Calculated properties

RuIr (P4/mmm) by revPBE => mean atomic volume 14 Å3/atom
TaV2TiO8 (Pm) by DFT (LDA) (remark: doubtful: it includes the strain energy of another functional's geometry) => E_form -3.0 eV per atom
NiCoFe2 (P4/mmm), uniaxial strain ∥ [001]: +0.5% by DFT-PBEsol => density of states N(E) averaged over approximately E_F ± 0.2 eV 1.188 states/eV per atom, Fermi velocity averaged over the Fermi surface 2.306 10⁵ m/s, spin polarization near the Fermi level -76.16 %, maximum atom-resolved spin moment 2.664 Bohr magnetons, elastic strain energy 0.047 meV per atom, uniaxial stress (tension positive) 0.355 GPa
MgO (Pm-3n) by SevenNet-l3i5 (machine-learned potential) => E_form -2.6 eV per atom [experiment: MgO (fcc, Fm-3m): formation enthalpy = -3.1188 eV/atom (298 K)]
MoTaS3Te (P3m1) by PET-OMAD-S (machine-learned potential) (remark: doubtful: it includes the strain energy of another functional's geometry) => E_form -0.9 eV per atom
Pd3Al7 (Im-3m) by DFT (LDA) => mean atomic volume 16 Å3/atom
Pd2CoFe (Fm-3m) by DFT-PBE => magnetic moment per atom 1.4 μB per atom
Si4Ge3C (P-43m) by DFT-PBEsol => mean atomic volume 18 Å3/atom
MgGeO2 (P4mm), at 6 GPa by GLLB-SC => average electron effective mass 0.51 m_e
CoCu (P-6m2), -1.6% biaxial strain in the (11-20) plane by DFT-r2SCAN => calculated bandgap 0.0 eV
GaAl5As4Sb2 (P1), biaxial ε_∥ = +1%, (100) plane by DFT-PBE => average electron effective mass 0.07 m_e
ordered Ga0.25Al0.75As (Cm), [001]–[010] shear strain: +1.5% by HSE06@PBE => calculated direct gap E_g,dir 1.720 eV [experiment: unstrained Ga0.25Al0.75As (alloy, F-43m): smallest direct gap = 2.42 eV (300 K, Schottky barrier photoresponse)]
RhIr (P4/mmm), biaxial ε_∥ = -2.25%, (001) plane by DFT-PBE (remark: without LO-TO splitting) => maximum zone-center phonon frequency (no LO-TO splitting) 212 1/cm
MoSTe (P-3m1) by PBE+D3(BJ) (remark: doubtful: the gap is so narrow that the bands may be crossed or inverted) => calculated direct gap E_g,dir 1.329 eV
manganese disulphide (Pa-3), FM ordering by DFT-PBEsol => unit-cell parameter a 5.437 angstrom, crystal density 4.920 g/cc, mean distance to the closest neighbouring atom 2.255 angstrom [experiment: MnS2 (hauerite, Pa-3): density = 3.4816 g/cm³ (X-ray)]
VTaS2Se2, 2D form, fixed TaNbS2Se2 cell by DFT-PBEsol => workfunction 5.1 eV